| compound | space group | system | theory | result |
|---|---|---|---|---|
| ferroelectric orthorhombic ZrO2 | - | Li on the Zr site (LiZr) | DD-RSH-CAM | distance from the Li atom to its nearest neighbour, O (charge +2) 1.93 Å; displacement of the Li atom from the lattice site (charge +2) 0.63 Å; displacement of the Li atom from the lattice site (charge +1) 0.38 Å |
| rhombohedral BaTiO3 | - | Li on the Ba site (LiBa) | DFT-r2SCAN | distance from the Li atom to its nearest neighbour, O (charge +3) 1.98 Å; displacement of the Li atom from the lattice site (charge +3) 0.60 Å; distance from the Li atom to its nearest neighbour, O (charge +2) 2.05 Å; displacement of the Li atom from the lattice site (charge +2) 0.86 Å |
| ordered Hf0.5Zr0.5O2 | P2_1, monoclinic | Li on the Hf site (LiHf), an ordered alloy | DD-RSH-CAM | distance from the Li atom to its nearest neighbour, O (charge -3) 2.02 Å; displacement of the Li atom from the lattice site (charge -3) 0.34 Å |